When the reaction Si-O + CH3OH → Si-OCH3 + H-O of one molecule with one Si-O bond in organosilicate glass (SiCOH) with one methyl group to each Si (modelled as Si22C22O33H66) (at one 1.64 Å bond picked for a low transition state, with the attacked Si bonded to 3 O and 1 C, and the leaving O to 2 Si at an angle of 127° to the bond) is calculated with PBE0-D3(BJ) on r2SCAN+rVV10 geometries (remark: the same calculation in r2SCAN+rVV10 missed its lab check on reaction energies; the glass is a bond-switching model), the reaction energy (from the free gas and the empty glass, negative if favourable) is -0.20 eV. When an O atom (bonded to 3 In and 1 Zn; 2.70 Å from the defect) at an O vacancy holding one H (charge +1; as H on metal; the missing O was bonded to 2 In, 1 Ga and 1 Zn; nearest metals Ga at 1.7 Å, In at 2.2 Å, In at 2.3 Å, Zn at 2.7 Å and Ga at 3.2 Å) in amorphous In-Ga-Zn-O (In:Ga:Zn = 3:1:1) is calculated with HSE06 on r2SCAN geometries (remark: such values missed their lab check; a learned potential made the glass; includes a lasting rearrangement of the glass), the quadrupole coupling C_Q of ¹⁷O is 3.14 MHz. When an N atom (bonded to N and C, and to Hf of the surface) of intact adsorbed benzotriazole on fluorinated monoclinic HfO2(-111), with 18.3 F per nm² (coverage 0.76 per nm²) is calculated with PBEsol ΔSCF on r2SCAN+rVV10 geometries (remark: its lab check passed, but had no case like this; the surface is metastable, as it has a lower form; a bond of the surface opens), the core-level N 1s binding energy (from the vacuum level of the adsorbate-free surface, calibrated to one measured line) is 407.18 eV. When gaseous BF(NH2) (name: amidofluoroboron) is calculated with G0W0@ωB97X-D3(BJ)//ωB97X-D3(BJ) (remark: not checked against measurements), the binding energy of occupied level 1 (counted from the highest, with levels of like energy grouped) is 8.9 eV, the binding energy of occupied level 2 (counted from the highest, with levels of like energy grouped) is 11.7 eV, the binding energy of occupied level 3 (counted from the highest, with levels of like energy grouped) is 15.5 eV, the binding energy of occupied level 4 (counted from the highest, with levels of like energy grouped) is 15.9 eV, the binding energy of occupied level 5 (counted from the highest, with levels of like energy grouped) is 16.3 eV and the binding energy of occupied level 6 (counted from the highest, with levels of like energy grouped) is 17.5 eV. When a short-circuited Ru(0001)/ZrO2(111)/Ru(0001) capacitor with a polar Pca2_1 film (6 cation planes thick, hcp Ru strained to fit the film, abrupt single-domain model, polarization counted from cubic fluorite, with 1 O added for each outermost cation at its top interface, polarized away from the top interface) is calculated with HSE06 band edges on the r2SCAN+rVV10 line-up (remark: this method missed its lab check), the electron barrier (interface that the polarization points away from) is 2.90 eV, the electron barrier (interface that the polarization points toward) is 2.35 eV, the hole barrier (interface that the polarization points away from) is 2.62 eV and the hole barrier (interface that the polarization points toward) is 3.18 eV. When interfacial Cr at coincident Ru(0001)/3C-SiC(111) (Si-terminated) (1 solute per 0.76 nm², 4:3 surface unit cell match, twist angle 30°, SiC strain 1.4% and 1.4%) is calculated with RPBE (remark: the same calculation in r2SCAN missed its lab check; an idealized interface, with no sites tried inside the SiC), the Rice-Wang change in the work of separation per solute atom (negative if embrittling) (solute on the Ru fracture surface) is -0.21 eV. We ran B3LYP-D4/C-PCM on the second transition state for Ti–O bond cleavage in Ti(OH)3-OTi(OH)3 (TiO2 cluster model) by HF in aqueous solution (2 further explicit waters, etchant at 1 mol/L, a path on which the metal first binds the new group; at this point: Ti-O breaks) and found that its Ti-O distance (bond to the leaving group) is 2.847 Å and its magnitude of the imaginary frequency is 65 cm-1. We ran r2SCAN+rVV10 on CHF3 adsorbed on Si(111)-(1×1)-Cl with monolayer Cl termination of the top Si atoms (0.87 intact molecules per nm²) (remark: not checked against measurements) and found that its adsorption energy (negative if bound) is -0.17 eV. When zirconium substituting for gallium in gallium(III) arsenide (charge 0, spin 1/2, about D2 symmetry, nucleus: As with 4 Ga at 2.44 to 2.46 Å, 6.2 Å from the atom with the most spin, mean of 4 alike) is calculated with PBEsol on HSE06 geometries, the quadrupole coupling eQVzz/h of ⁷⁵As is -3.82 MHz and the net spin on the atom (in its Voronoi cell) is 0.003 electrons. When the reaction AlCl3(THF)* + 3 H* (on O) → Al vacancy holding 3 H + AlCl3(THF)(g) at a top Al atom (originally bonded to 3 O) on bare α-Al2O3(0001) (1.37 nm² cell) is calculated with RPBE//r2SCAN+rVV10 (remark: not checked against measurements; a state may be metastable), the desorption energy of the etch product is 0.80 eV. We ran harmonic transition-state theory on r2SCAN+rVV10//rev-vdW-DF2 on the reaction HI* + O* → OH* + I* on Co/Si-terminated CoSi2(110) (remark: the same calculation in rev-vdW-DF2 missed its lab check on barriers; a lower minimum lies just before the saddle) and found that its log10 of the forward rate constant in s⁻¹ (200 °C, per site at unit coverages) is 13.0, its log10 of the forward rate constant in s⁻¹ (300 °C, per site at unit coverages) is 13.1 and its log10 of the forward rate constant in s⁻¹ (400 °C, per site at unit coverages) is 13.0. When cation-codoped polar orthorhombic ZrO2 containing Ga (3.12% of cation sites) and V (3.12% of cation sites) (unstressed, disorder represented by a single Zr30GaVO64 quasirandom cell) is calculated with PBEsol (remark: not checked against measurements), the mean optical permittivity is 5.61. When a complex of lanthanum substituting for hafnium and an oxygen-site vacancy in hafnium orthosilicate in I41/amd, no. 141 (global-minimum configuration found for each charge state) is calculated with HSE06 (remark: not checked against measurements), the change in formation energy at a hydrostatic volume change of -1.5% (charge -1, Fermi level at the valence band top) is 265 meV, the change in formation energy at a hydrostatic volume change of +1.5% (charge -1, Fermi level at the valence band top) is -270 meV, the change in formation energy at -2% biaxial strain in the (001) plane (charge -1, Fermi level at the valence band top) is 447 meV, the change in formation energy at +2% biaxial strain in the (001) plane (charge -1, Fermi level at the valence band top) is -460 meV, the change in formation energy at -1% strain under uniaxial stress along [100] in the most favourable orientation (charge -1, Fermi level at the valence band top) is 77 meV and the change in formation energy at +1% strain under uniaxial stress along [100] in the most favourable orientation (charge -1, Fermi level at the valence band top) is -136 meV. When gaseous Hf(SiCl3)(NMe2)3⁻ (doublet, anion of: tris(dimethylamido)(trichlorosilyl)hafnium) is calculated with ωB97X-D3(BJ), the zero-point energy is 6.765 eV. When the reaction Ru(Me-amd)2(CO)* → Ru(Me-amd)2* + CO* on Al/Ru-terminated RuAl(110) (Me-amd: N,N'-dimethylacetamidinate) is calculated with RPBE//rev-vdW-DF2 (remark: this method puts whole depositions too far uphill), the reaction energy (each species adsorbed separately) is -1.15 eV. When the reaction CHC(O)O* → CC(O)O* + H* on Ir(100) is calculated with rev-vdW-DF2, the C-H distance in the transition state (breaking bond) is 1.50 Å, the magnitude of the transition state's imaginary frequency (rigid slab) is 869 cm-1, the net Bader charge on the adsorbate in the transition state is -0.74 e and the zero-point correction to the forward barrier is -0.16 eV.